Simulation summary

Formula & Space group & Case & Functional & Remark & Result \\
\hline
NH2 adsorbed on Si(100)-(2×1), with one Br on each dimer atom & - & coverage 0.85 per nm², reacted: its N on 2 Si, inserted into a surface bond, and in the surface 1 Si-Si bond opened & RPBE-D3//r2SCAN+rVV10 & not checked against measurements; electrons probably enter the slab's conduction band, so it's sensitive to the cell and method; other products may be lower & reaction energy for chemisorption from the gas, with reaction at the surface (negative = exothermic) -1.79 eV \\
7.5 HF/nm² adsorbed on hydroxylated monoclinic ZrO2(001) with an initial bridging-OH coverage of 7.5 nm⁻² & - & 1.07 nm² supercell & r2SCAN+rVV10 & a rebuilt layer, which a real surface needn't reach & broken backbonds per supercell 4 \\
Zn_3/β-Si3N4(0001) (bare surface) & - & lowest-energy structure found, unreacted with the surface & r2SCAN+rVV10 & this method missed its lab check; the surface is metastable, as it has a lower form & energy per atom above the bulk-metal reference -0.64 eV; binding energy per atom relative to free atoms (positive = bound) 2.33 eV \\
Si0.5Ge0.5(100)(2×1) with one H per dimer atom & - & etch step H(g) → H (on its neighbour Si), with the surface's Ge-Si parted (the first reaction of H• near the Ge-Si back bond of (*Si)2GeH2; once the site has reacted with 1 H2), near the site: one Si atom starts bonded to Si at 2.36, Ge at 2.38, Ge at 2.39, Ge at 2.40 Å, 1.22 nm² cell & r2SCAN+rVV10 & one random arrangement of the alloy & zero-point energy correction to the reaction energy, from separated reactants to product 0.19 eV \\
silicon cluster Si(SiH3)F2-H: Si-H cleavage by aqueous OH⁻ with N(CH3)4⁺ & - & associative reaction path, 1 M etchant as a preformed complex, 3 added explicit waters & LC-ωPBE-D3(BJ)/SMD//B3LYP-D4 & this method missed its lab check; another path, with a much lower barrier, may be taken instead & largest free energy barrier at 25 °C measured from the reactants or any preceding minimum 68.7 kJ/mol; per-bond log10 TST rate (rate in s⁻¹) for 1 M preassociated etchant at T = 25 °C 0.8 \\
amorphous In-Ga oxide (In:Ga = 1:5) & - & Ga atom (bonded to 5 O; 3.82 Å from the defect) at interstitial H (charge -1; as H on metal; nearest metals Ga at 1.5 Å, Ga at 2.3 Å, Ga at 2.9 Å, Ga at 3.3 Å and In at 3.4 Å) & r²SCAN & not checked against measurements; a learned potential made the glass; usually not the lowest form at this charge; without the cell's charged background, about 0.2 eV higher per unit of positive charge; with the core hole its sign may differ & Ga 1s XPS binding energy shift (initial-state approximation) referenced to the mean of all Ga sites in the defect-free film -0.20 eV; initial-state gallium 1s core-electron binding energy minus that of the same atom without the defect 0.04 eV \\
the reaction RhCl(CO)2* → Rh(CO)2* + Cl* on Rh(211) precovered with 7.5 CH3 per nm² & - & 1.07 nm² cell & harmonic transition-state theory on r2SCAN+rVV10//rev-vdW-DF2 & the same calculation in rev-vdW-DF2 missed its lab check on clean surfaces' barriers; the barrier may be too high, as the path starts above the reactants' lowest state; the saddle has no imaginary mode on a rigid slab; the slab's lower magnetic state isn't used; may be too fast, as any rise to the separated fragments isn't counted & log10 γ (reaction probability per gas-phase collision with the surface, no blocking by the layer, 300 °C) 0.0 \\
gaseous Hf(NMe2)(OH) & - & name: (dimethylamido)(hydroxo)hafnium & G0W0@ωB97X-D3(BJ)//ωB97X-D3(BJ) & not checked against measurements & binding energy of the occupied level numbered 7 from the HOMO, degenerate sets counted once 15.3 eV; binding energy of the occupied level numbered 8 from the HOMO, degenerate sets counted once 15.7 eV; binding energy of the occupied level numbered 9 from the HOMO, degenerate sets counted once 15.9 eV; binding energy of the occupied level numbered 10 from the HOMO, degenerate sets counted once 16.9 eV; binding energy of the occupied level numbered 11 from the HOMO, degenerate sets counted once 20.2 eV; binding energy of the occupied level numbered 12 from the HOMO, degenerate sets counted once 23.1 eV \\
O_i in a-In-Ga-O (In:Ga = 1:1) & - & at a site where it rests at charge 0 as a peroxide ion, with O bonded to Ga at 1.89 Å, In at 2.21 Å, and O bonded to In at 2.15 Å, Ga at 2.27 Å, In at 2.37 Å & HSE06 & a learned potential made the glass; not checked against measurements, and a related check on crystals missed; a single hole may be bound too weakly; one site in one model & (0/−) level's depth below the conduction band minimum 1.15 eV; (−/2−) level's depth below the conduction band minimum 1.26 eV; (0/−) level relative to the valence band maximum 1.42 eV; (−/2−) level relative to the valence band maximum 1.31 eV \\
a-InGaZnO (In:Ga:Zn = 4:2:3) & - & H atom (neighbours Ga at 1.68 Å (which has 2 O), Zn at 1.91 Å (4 O); nearest O at 2.64 and 2.94 Å) at an O vacancy holding one H (charge 0; as H on metal; the missing O was bonded to 1 In, 1 Ga and 1 Zn; nearest metals Ga at 2.1 Å, Zn at 2.2 Å, In at 2.5 Å, Zn at 3.0 Å and Zn at 3.5 Å) & r²SCAN & a learned potential made the glass; it may ionize in a larger cell; this form is never the stable one in HSE06 & s-projected atomic spin population (PAW sphere) 0.025 electrons \\
clean Al(111) & - & ordered monolayer of C6H6O (R-OH → RO* + ½ H2, R = phenyl), molecules packed at 4.15 per nm², 2 to a cell & BEEF-vdW on rev-vdW-DF2 geometries & not checked against measurements & bare-substrate work function 4.27 eV \\
wurtzite gallium mononitride & P63mc & Sc–Si defect pair (Sc_Ga–Si_Ga), charge +1, atom: N with 1 Si at 1.75 Å, 2 Ga at 1.99 to 2.00 Å and 1 Sc at 2.12 Å, 1.8 Å from the defect & HSE06 ΔSCF on r2SCAN geometries & such values missed their lab check & N 1s BE shift vs. pristine crystal 0.51 eV \\
bimolecular gas-phase exchange SiBr4 + SiH(CH3)3 → SiHBr3 + SiBr(CH3)3 & - & - & PBE0-D3(BJ)//ωB97X-D3(BJ) & not checked against measurements & Δ‡H at 298 K (singlet PES, referenced to separated reactants) 144.1 kJ/mol \\
hydroxylated α-cristobalite SiO2(101) (single silanols, 4.9 OH/nm²) & - & band of the wag of CH2 bonded to C and O (mixed with the umbrella of CH3 bonded to C; 3 modes per cell) at the reacting site after the step O-H* + Hf(OEt)4 → O-Hf(OEt)3* + EtOH, 1.6 nm² surface cell & PBEsol & such values missed their lab check in r2SCAN+rVV10; the product may have lower forms & intensity-weighted average harmonic wavenumber 1340 cm^-1 \\
OSG (SiCOH) with one methyl group per Si atom (modeled as Si22C22O33H66) & - & one Cl2 molecule, at the limiting aperture of a single model cell, centered 1.19 Å from the closest atom of the undeformed glass, with a nearest contact of 2.64 Å from diffusant Cl to network H & r2SCAN on r2SCAN+rVV10 geometries & not checked against measurements; the glass is a bond-switching model; for the intact gas, which may also react with the glass; what the saddle joins is unconfirmed; the barrier is only a lower bound for its path; one of the path's saddles is unconfirmed, so the barrier may be too low; a lower path may be missing & energy barrier for permeation from the gas phase to the highest saddle point on the most favourable path through the glass 0.70 eV; diffusion barrier (highest point on the lowest-barrier path through the glass, relative to the lowest-energy site) 0.80 eV \\
one Sc atom replacing one Si atom 0.4 Å under the Si-terminated (10-12) face of TaSi2 & - & - & RPBE on rescaled rev-vdW-DF2 geometries & the same calculation in rev-vdW-DF2 missed its lab check on pure metals & substitution energy E_sub (Sc on the Si site, elemental solid reference states) 0.08 eV; segregation energy relative to the equivalent site 4.2 Å below the surface (negative if this site is favored) -1.32 eV \\
nickel monosilicide & Pnma & C interstitial migration, parallel to [100], where diffusion is fastest, CH4 and H2 partial pressures of 1 bar each, dilute-solution approximation, ignoring compound formation & r2SCAN + harmonic transition-state theory & not checked against measurements; one hop wasn't confirmed by a DFT saddle, so a barrier may be higher; reaching this path from the most stable site may cost more & log₁₀[Φ/(atoms m⁻¹ s⁻¹)] at 100 °C -40.8; log₁₀[Φ/(atoms m⁻¹ s⁻¹)] at 400 °C -10.2; log₁₀[Φ/(atoms m⁻¹ s⁻¹)] at 800 °C 4.2 \\
rutile GeO2 & P42/mnm & Zn on Ge's site, charge +1, spin 3/2, about C2h symmetry, nucleus: O with 2 Ge at 1.86 Å and 1 Zn at 1.95 Å, 2.84 Å from the atom with the most spin, mean of 2 alike & PBEsol on HSE06 geometries & another electronic state than HSE06's; not a gapped ground state in this method & isotropic part of the ¹⁷O hyperfine tensor -6.11 MHz; anisotropic part b of the ¹⁷O hyperfine interaction (A∥ = a_iso + 2b) -3.16 MHz; e²qQ/h for ¹⁷O 7.13 MHz; Voronoi spin population of the atom 0.112 electrons \\
the reaction SiH2I2* → SiH2I* + I* on Si-terminated tetragonal WSi2(112) precovered with 14.5 Si per nm² & - & 1.24 nm² cell & harmonic transition-state theory on RPBE//rev-vdW-DF2 & the surface itself rearranges; the layer rearranges into a lower form than its reference; an adsorbed state may be short-lived; the barrier may be far too high, as the path may not begin at the reactant's lowest pose; the search may have missed a lower arrangement of the layer; the reactant is unbound in this method, so this means little & log10(k1/s⁻¹), forward step, T = 200 °C 9.3; log10(k1/s⁻¹), forward step, T = 300 °C 9.8; log10(k1/s⁻¹), forward step, T = 400 °C 10.2 \\
Si3N4 on the polar faces of Al0.25Ga0.75N & - & Si atom (bonded to 3 N at 1.79 to 1.86 Å and 1 Ga at 2.47 Å; 1.6 Å from the defect's centre; 0.8 Å into the amorphous Si3N4 from the interface at the N face (000-1) of Al0.25Ga0.75N) at an N vacancy (charge -1; 0.8 Å into the Al0.25Ga0.75N from the interface at the N face (000-1) of Al0.25Ga0.75N) in a stack & HSE06 ΔSCF & atoms' shifts narrowly missed their lab check; one small model of the interface; the frozen core made Si's shifts 12% too large in test molecules & Si 2p core-level shift with respect to the mean binding energy in the interior of a-Si3N4 without the defect -0.99 eV \\
hexagonal boron nitride & - & B–Mg defect pair (B_N–Mg_B), at the measured lattice, charge 0, spin 1/2, about C1 symmetry, nucleus: B with 2 N at 1.42 to 1.47 Å and 1 B at 1.61 Å, 1.61 Å from the atom with the most spin, mean of 2 alike & r2SCAN on HSE06 geometries & - & CQ(¹¹B) 4.02 MHz; Voronoi spin population of the atom 0.055 electrons \\
Ga on Nb's site in amorphous Ni60Nb40 & - & mean over sites & r²SCAN & not checked against measurements; a learned potential made the glass; only 1 site gave a value; sites were chosen for an easy hop of the host's atom & binding energy of the solute–V_Nb pair at neighbouring sites (positive = bound) -0.18 eV; hopping barrier to a neighbouring vacant Nb site 0.25 eV \\
wurtzite-type AlN with gallium substituted on 4.17% and lutetium on 4.17% of the cation sites & - & stress-free, single Al44Ga2Lu2N48 special quasirandom structure, collective polarization reversal through the hexagonal-BN-like intermediate & r2SCAN+rVV10 & not checked against measurements & ΔEsw (switching barrier) 230.3 meV per formula unit; energy of the switched state referenced to the as-built state, dopants staying on the same sites 0.8 meV per formula unit; half the switched polarization along c 132.0 μC/cm² \\
(100) 180° DW in polar Pca21-phase HfO2 & - & tetragonal distortion pattern preserved, polar layers offset by half a unit cell, strain perpendicular to the polar axis of -3% along a and 0% along b & HSE06 on r2SCAN+rVV10 geometries & not checked against measurements; the cell's two walls differ & barrier for the whole wall to move one step, with oxygen staying in its cation tetrahedron 1.9 mJ/m² \\